First-principles data

Crystal	System	Theory	Magnetisation integrated within the H's atomic spheres at t = 1.79 fs [Bohr magnetons]	Magnetisation integrated within the H's atomic spheres at t = 4.55 fs [Bohr magnetons]	Magnetisation integrated within the H's atomic spheres at t = 9.21 fs [Bohr magnetons]	Magnetisation integrated within the H's atomic spheres at t = 15.95 fs [Bohr magnetons]	Magnetisation integrated within the H's atomic spheres at t = 23.96 fs [Bohr magnetons]
hydroxylated β-Ga2O3(010), with 5.8 terminal OH and 5.8 bridging OH per nm²	recoil ejection of H from the surface, kick along the outward normal to the H atom, which has 1 H-O bond to the surface and is outermost, 1.37 nm² cell at 0 K, one trajectory after a recoil of 5.703 eV	r²SCAN molecular dynamics	0.00	0.28	0.35	0.38	0.38